| crystal | symmetry | case | functional | remark | net magnetic moment μ [μB per atom] | experiment |
|---|---|---|---|---|---|---|
| vanadium(III) fluoride | R-3c | - | rSCAN | - | 0.50 | - |
| CrPt3Se8 | P2/m | - | DFT-LDA | - | 0.22 | - |
| FeCo2Se4 (001) surface | C2/m | slab thickness = 16.1 Å | DFT (PBE) | - | 0.22 | - |
| NiFe | P4/mmm | - | DFT-LDA | - | 1.49 | Fe0.5Ni0.5 (alloy, Fm-3m): saturation moment per atom 1.56 μB (single crystal, 300 K, disordered, volume magnetization) |
| FePd | R-3m | (11-20) surface, 6.8 Å film | DFT (PBE) | - | 1.66 | - |
| 1T-chromium ditelluride | - | sheet, layer count 3 | vdW-DF-C09 | - | 0.81 | - |
| EuMnCoAs2 (100) surface | I-4m2 | slab thickness = 3.9 Å | DFT (PBEsol) | doubtful | 1.81 | - |
| L10 CoPd | - | - | DFT-LDA | - | 1.09 | CoPd (Fm-3m): saturation moment per atom 1.16 μB (extrapolated to 0 K and infinite field, magnetic induction) |
| orthorhombic yttrium chromite | - | - | DFT (PBEsol) | not the ground state | 0.60 | - |
| NiAs-type manganese antimonide | P63/mmc | - | PW91 | - | 1.59 | saturation moment per atom 1.76 μB (extrapolated to 0 K) |
| Co | - | (0001) film, about 12 Å thick, with Ir for the outermost Co | DFT (PBEsol) | - | 1.15 | - |
| Ba2MnCoO6 | P-3m1 | - | r2SCAN meta-GGA | - | 0.40 | - |
| Fe3W | Fm-3m | - | DFT (PBEsol) | - | 1.34 | - |
| CuMnAs (100) surface | P4/nmm | slab thickness = 8.9 Å | DFT (PBE) | not the ground state | 1.05 | - |
| NbN | - | (10-10) film, about 10 Å thick, with Mo for the outermost Nb | HSE06 hybrid DFT | - | 0.17 | - |
| Ti2Ga | - | (10-10) film, thickness ~8 Å, Sn replacing the outermost Ga atoms | r2SCAN meta-GGA | doubtful | 0.31 | - |